First-principles data

Formula & Symmetry & System & Theory & Remark & Result \\
\hline
TiAl3 & I4/mmm & F trapped at a vacancy of Al, the lowest of the inequivalent Al sites & r2SCAN meta-GGA & not checked against measurements & log10 of the vacancies per host atom needed to trap half of the F (100 °C) -25.0; log10 of the vacancies per host atom needed to trap half of the F (400 °C) -14.2; log10 of the vacancies per host atom needed to trap half of the F (800 °C) -9.2 \\
supported W_4 cluster on hydroxylated α-Al2O3(0001) at a bridging-OH density of 15.3 nm⁻² & - & lowest form found, unreacted with the surface & HSE06+D3(BJ)//r²SCAN+rVV10 & the same calculation in r2SCAN+rVV10 missed its lab check; may include a change of the surface itself; rests on an intact structure that is metastable against reacting with the surface & binding energy per atom against isolated adatoms (positive if bound) 2.85 eV; binding energy per atom against free atoms (positive if bound) 3.95 eV; energy to split into adsorbed clusters of 2 and 2 atoms 4.91 eV \\
vacuum-separated HfO2 (101) slab containing 5 cation planes and constructed from the tetragonal structure (space group P42/nmc) & - & indexed on a 3.6 × 3.6 × 5.2 Å cell, with 3 H2O taken up on each face per 45 Å² cell & r²SCAN on r²SCAN+rVV10 geometries & not checked against measurements; it may have no barrier to the lower form; only metastable & energy relative to the bulk monoclinic (P21/c) phase and free H2O at 0 K 124.0 meV per cation \\
the reaction Ru(C2H5)* → Ru(CH3CH)* + H* on Ru(10-15) & - & - & r²SCAN+rVV10//rev-vdW-DF2 & this method puts whole depositions too far uphill & reaction energy (each species adsorbed separately) -0.28 eV \\
NH2/NH-terminated amorphous Si3N4 (4.3 NH2/nm², 4.3 NH/nm²) & - & reaction N-H* + Hf(OtBu)4 → N-Hf(OtBu)3* + tBuOH (Hf(OtBu)4 = tetrakis(tert-butoxo)hafnium) at a full inhibitor layer of acetylacetone (enol) (bound by Hacac + NH2* → C5H7O2* + NH3; 3.4 per nm²), less one molecule per cell,, 1.16 nm² cell & HSE06-D3(BJ)//r²SCAN+rVV10 & not checked against measurements; its edge-sharing tetrahedra may be unusually reactive; one patch of a glass that a learned potential made; the slab has a lower form & reaction energy (from the separated reactants to the adsorbed products) 2.86 eV; reaction energy (from the separated reactants to the separated products) 1.54 eV \\
the reaction Cu(P(CH3)3)(Cp)* + O* → Cu(cyclo[CCHCHCHCH])(P(CH3)3)* + OH* on Cu(111) & - & - & harmonic transition-state theory on RPBE//rev-vdW-DF2 & a lower minimum lies just before the saddle & log10 of the forward rate constant in s⁻¹ (200 °C, per site at unit coverages) 7.9; log10 of the forward rate constant in s⁻¹ (300 °C, per site at unit coverages) 8.8; log10 of the forward rate constant in s⁻¹ (400 °C, per site at unit coverages) 9.4 \\
Q³ α-cristobalite SiO2(101) surface (4.9 SiOH nm⁻²) & - & gain peak (mostly the antisymmetric Si-O stretch of O bonded to two Si) in the infrared difference spectrum (after less before, reacting groups only, field normal to the surface, 20 cm-1 line width) of the step O-H* + SiPh(OMe)3 → O-SiPh(OMe)2* + MeOH, 1.6 nm² cell & r²SCAN+rVV10 & such values missed their lab check in r2SCAN+rVV10; the product may have lower forms & harmonic wavenumber 1162 cm-1 \\
the gas-phase reaction SiCl3OH → SiCl2OH + Cl & - & - & a collision-limit estimate on ωB97M(2)//PBE0-D3(BJ) with Lindemann falloff & not checked against measurements & log10 of an upper bound on the rate constant in s⁻¹ (300 °C, in 100 Pa of N2) -25.3 \\
reaction SiC* → C* + Si* on Al-terminated γ-TiAl(110) & - & - & r²SCAN+rVV10//rev-vdW-DF2 & not checked against measurements; the slab's lower magnetic state isn't used & reaction energy (each species adsorbed separately) 0.52 eV \\
gas-phase reaction e + FCO → CF + O⁺ + 2e & - & - & B2GP-PLYP-D3(BJ)//ωB97X-D3(BJ) & not checked against measurements & thermochemical threshold energy at 0 K 20.50 eV \\
O in place of one Si atom 2.1 Å below the Ru/Si-terminated CsCl-type RuSi(110) surface & - & O relaxes off the site & rev-vdW-DF2 & metastable, as the impurity lies over 1 eV lower away from the site & height of O above the clean surface's top atoms -2.05 Å; displacement of O from the lattice site 1.60 Å; distance from O to the nearest Si 1.73 Å; distance from O to the nearest Ru 2.01 Å; Bader charge of O -1.22 e; largest displacement of a host atom 0.40 Å \\
gaseous TaF2⁺ & - & triplet, cation of: tantalum difluoride & PBE0-D3(BJ)//ωB97X-D3(BJ) & the singlet is spin-contaminated, so the true gap is probably about twice this & electronic energy of the singlet relative to the triplet 0.23 eV \\
single Cu atom adsorbed on clean TiC(100) & - & - & RPBE & the same calculation in r2SCAN+rVV10 missed its lab check on metal adatoms & adsorption energy from the free atom (negative if bound) -1.830 eV \\
surface step Ta(CH3)3Cl2* + AlCl3* → Ta(CH3)3Cl* + AlCl4* on the aluminum-terminated (110) face of Al3Ta & - & - & RPBE//rev-vdW-DF2 & an adsorbed state has a lower form, perhaps behind a barrier; the barrier may be too low, as DFT didn't follow the whole path & activation barrier from the separately adsorbed reactants 1.10 eV \\
homogeneous gas reaction in which Pt(CH3)2 oxidatively adds NH3 to afford PtH(CH3)2(NH2) & - & - & PW6B95-D3(BJ)//ωB97X-D3(BJ) & the same calculation in ωB97M-V missed its lab check on activation energies & activation enthalpy at 298 K (from separated reactants, singlet path) 72.4 kJ/mol \\
amorphous ternary oxide containing gallium and zinc in a mole ratio of 1 to 2 & - & Ga atom (bonded to 4 O; 3.93 Å from the defect) at an O vacancy holding one H (charge +1; as H on metal; the missing O was bonded to 4 Zn; nearest metals Zn at 1.8 Å, Zn at 2.0 Å, Zn at 2.5 Å, Zn at 3.0 Å and Ga at 3.0 Å) & r2SCAN meta-GGA & not checked against measurements; a learned potential made the glass; without the cell's charged background, about 0.2 eV higher per unit of positive charge; with the core hole its sign may differ & initial-state Ga 1s binding-energy shift (relative to its element's mean in the defect-free film) -0.36 eV; initial-state Ga 1s binding-energy shift (relative to the same atom without the defect) 0.24 eV \\
NaCl-type ZnO with Be substituting 25% of the cations & - & stress-free, one quasi-random Zn36Be12O48 cell & r²SCAN+rVV10 & - & mean Bader charge of Zn 1.33 e; mean Bader charge of Be 1.76 e; mean Bader charge of O -1.44 e \\
amorphous InGaZnO4 (cooled at 270 K/ps) & - & O atom (bonded to 1 In and 2 Ga at 1.84 to 2.21 Å), defect-free, quenched sample 3 & HSE06 on r²SCAN geometries & such values missed their lab check; a learned potential made the glass & quadrupole coupling C_Q of ¹⁷O 6.94 MHz \\
Al_4 cluster on Si(111):H with each top-layer Si atom bonded to one H & - & lowest form found, unreacted with the surface & HSE06+D3(BJ)//r²SCAN+rVV10 & the same calculation in r2SCAN+rVV10 missed its lab check; rests on an intact structure that is metastable against reacting with the surface; the program warned about an electronic state; the flat form may be barely stable, or a saddle; the flat form isn't level & binding energy per atom against isolated adatoms (positive if bound) 0.86 eV \\
RuAl(110) surface carrying 1.0 adsorbed oxygen atoms per nm², with no adsorbates beforehand & - & 1.00 nm² cell & r²SCAN+rVV10 & from a provisional projection; r2SCAN+rVV10's magnetism here may be an artefact & mean ICOHP of the intact back bonds to Ru before the modification (surface Al bonded to 1 O of the added atoms) -1.89 eV; mean ICOHP of the intact back bonds to Ru after the modification (surface Al bonded to 1 O of the added atoms) -1.56 eV \\
free-standing (111) slab of monoclinic (P21/c) ZrO2 with 2 cation layers & - & bare & r²SCAN+rVV10 & not checked against measurements & effective coordination number in cation layer 1 (counted from the surface, mean of both faces) 5.5 \\
Nb(110) with 7.3 F/nm² on the terrace & - & etch step *NbO + *F → NbOF(g) (the Nb is an adatom, and takes F from the terrace), 1.23 nm² cell & r²SCAN+rVV10 & the open-shell product is less sure & zero-point correction to the reaction energy (to the separated products) -0.04 eV \\
wurtzite ZnO & P63mc & Cd on Zn's site, neutral, 1e20 defects/cm³, averaged over directions & PBEsol (partly with r²SCAN force constants) + T-matrix and Boltzmann transport & the same calculation in r2SCAN missed its lab check & reduction of the lattice thermal conductivity at 300 K 29 %; added thermal resistivity at 300 K 8.7 m K/kW \\
bilayer of MoSSe (S-Mo-Se from the bottom) on MoSSe (Se-Mo-S from the bottom) sliding from AbA BaB to AbA CbC stacking & - & sites lettered from the bottom, anions in capitals & rev-vdW-DF2 & not checked against measurements & lattice constant (fixed at the lone layer's) 3.228 Å \\
CuAu-ordered GaAlAs2 & P-4m2 & interstitial C, an ordered alloy & HSE06 hybrid DFT & a lower state may be missing; a charge may not be stable; this method missed its lab check & transition level above valence band (0/-1) 1.22 eV; transition level below conduction band (0/-1) 0.62 eV; transition level above valence band (-1/-2) 1.45 eV; transition level below conduction band (-1/-2) 0.39 eV \\
GaN & - & Pd diffusing interstitially, path: the lowest for long-range travel within one plane, charge 0 & DFT (PBEsol) & not checked against measurements & migration barrier 0.64 eV; migration volume (positive if pressure raises the barrier) -0.4 Å³; slope of the migration barrier with tensile biaxial strain in the (001) plane 64 meV/%; slope of the migration barrier with tensile strain under uniaxial stress along [100] (minimum over orientations) 9 meV/%; slope of the migration barrier with tensile strain under uniaxial stress along [100] (maximum over orientations) 36 meV/% \\
Mo (bcc) sigma-5 (210)[001] symmetric tilt boundary containing Mn & - & most stable site, one solute atom per 0.89 nm² & r2SCAN meta-GGA & - & shortest Mn-Mo distance from the solute 2.48 Å; Bader charge of the Mn solute -0.06 e; Hirshfeld magnetic moment of the Mn solute 2.58 μB; Voronoi volume of the Mn solute 14.6 Å³ \\
gaseous IO2 & - & name: iodine dioxide & ωB97M-V without VV10//ωB97X-D3(BJ) & not checked against measurements & mean static electronic polarizability 6.35 Å³ \\
gas-phase ion-pair formation e⁻ + GeMe3(NH2) → GeMe3⁺ + NH2⁻ + e⁻ & - & - & B2GP-PLYP-D3(BJ)//ωB97X-D3(BJ) & not checked against measurements & thermochemical threshold energy at 0 K 9.39 eV \\
cubic rocksalt (B1) GaN with calcium and hafnium substituting 16.7% and 16.7% of the cations, respectively & - & stress-free, one quasi-random Ga32Ca8Hf8N48 cell & DFT-LDA & the same calculation in HSE06 missed its lab check & calculated band gap (counting any defect levels) 1.66 eV \\
5-layer stack of WSe2 in AbA BcB CbC AcA CaC stacking & - & sites lettered from the bottom, anions in capitals & r²SCAN+rVV10 & - & lattice constant (fixed at the lone layer's) 3.303 Å \\
F⁻ production by DEA to gas-phase NbF5(CO) with NbF4(CO) as the neutral fragment & - & - & r²SCAN-D4//ωB97X-D3(BJ) & not checked against measurements & thermochemical threshold energy at 0 K 2.03 eV \\